DFT results

Ba2OSnSr in Imma, hole transport | r2SCAN + spin-orbit coupling (remark: The undoped crystal's own electrons and holes change the coefficient by 10 μV/K or more up to 10¹⁹ per cm³ at 300 K, up to 10²⁰ at 600 K and up to 10²⁰ at 900 K, and the second set's often at heavier doping and lower temperature too. Those values, of which some even have their sign reversed, hang on the overlap, and on giving electrons and holes the same relaxation time. r2SCAN can close a real gap. HSE06 gives these bands no gap) | max. power factor/τ (Seebeck magnitude ≥ 100 μV/K, T = 300 K) 3.8 ×10¹⁰ W/(m K² s) | max. power factor/τ (Seebeck magnitude ≥ 100 μV/K, T = 900 K) 20 ×10¹⁰ W/(m K² s)
C8H8Br2 in P2_1/c | r2SCAN+rVV10 | root-mean-square displacement of C along one axis at 298 K 0.160 Å | root-mean-square displacement of H along one axis at 298 K 0.248 Å | root-mean-square displacement of Br along one axis at 298 K 0.186 Å
Mn3WO6 in R-3, at 300 K | r2SCAN+U | ω at 50% κ_ph accumulation (100 nm grains) 58 cm-1 | ω at 90% κ_ph accumulation (100 nm grains) 237 cm-1
Al2Bi2O7Sr in R32 | r2SCAN meta-GGA | V/N 16.6 Å³ per atom